Calculated properties

r2SCAN gives Hf on Si's site next to Mg on Si's site in β-Si3N4 (P63/m) (charge -2, C1 but nearly Cs symmetry, local vibrational mode: the 2nd highest of 4, mostly of atoms other than the defect's Mg) a harmonic vibrational wavenumber of 1202 1/cm.